First-principles data

When CuB₃SeS₃ (C2/m, no. 12) (temperature: 300) is calculated with Boltzmann equation in PET-MAD, on a structure that the potential relaxed and DFT didn't, the wave-like tunneling fraction of κ_L at 300 K from the Boltzmann transport equation with a machine learning potential is 4.90 %, the Γ_4ph/Γ_total of heat-carrying modes (300 K, BTE, ML potential) is 8.9 %, the phonon MFP at 50% of cumulative κ_L at 300 K from the Boltzmann transport equation with an MLIP is 11.2 nm, the MLIP lattice thermal conductivity in the a direction at 300 K from the phonon BTE is 3.01 W/mK, the MLIP-based phonon thermal conductivity in the b direction at 300 K from Boltzmann transport theory is 8.38 W/mK and the phonon thermal conductivity along the c axis at 300 K from the BTE with an ML potential is 3.46 W/mK.
We ran Boltzmann equation in PET-MAD, on a structure that the potential relaxed and DFT didn't on CsNi₃ScHf₃Te₈ (P3m1, no. 156) (temperature: 300) and found that its wave-like tunneling fraction of κ_L at 300 K from the Boltzmann transport equation with a machine learning potential is 9.46 %, its Γ_4ph/Γ_total of heat-carrying modes (300 K, BTE, ML potential) is 5.7 %, its phonon MFP at 50% of cumulative κ_L at 300 K from the Boltzmann transport equation with an MLIP is 24.9 nm, its MLIP lattice thermal conductivity in the a direction at 300 K from the phonon BTE is 1.18 W/mK, its MLIP-based phonon thermal conductivity in the b direction at 300 K from Boltzmann transport theory is 1.18 W/mK and its phonon thermal conductivity along the c axis at 300 K from the BTE with an ML potential is 0.10 W/mK.
We ran Boltzmann equation in PET-MAD, on a structure that the potential relaxed and DFT didn't on Tl₂TiW₂Se₆ (P-62m, no. 189) (temperature: 300) and found that its wave-like tunneling fraction of κ_L at 300 K from the Boltzmann transport equation with a machine learning potential is 3.85 %, its Γ_4ph/Γ_total of heat-carrying modes (300 K, BTE, ML potential) is 11.5 %, its phonon MFP at 50% of cumulative κ_L at 300 K from the Boltzmann transport equation with an MLIP is 12.8 nm, its MLIP lattice thermal conductivity in the a direction at 300 K from the phonon BTE is 2.88 W/mK, its MLIP-based phonon thermal conductivity in the b direction at 300 K from Boltzmann transport theory is 2.88 W/mK and its phonon thermal conductivity along the c axis at 300 K from the BTE with an ML potential is 0.31 W/mK.
We ran Boltzmann equation in PET-MAD, on a structure that the potential relaxed and DFT didn't on Cu₂MgO₃ (Pmmn, no. 59) (temperature: 300) and found that its wave-like tunneling fraction of κ_L at 300 K from the Boltzmann transport equation with a machine learning potential is 3.15 %, its Γ_4ph/Γ_total of heat-carrying modes (300 K, BTE, ML potential) is 8.1 %, its phonon MFP at 50% of cumulative κ_L at 300 K from the Boltzmann transport equation with an MLIP is 54.1 nm, its MLIP lattice thermal conductivity in the a direction at 300 K from the phonon BTE is 11.32 W/mK, its MLIP-based phonon thermal conductivity in the b direction at 300 K from Boltzmann transport theory is 19.67 W/mK and its phonon thermal conductivity along the c axis at 300 K from the BTE with an ML potential is 10.73 W/mK.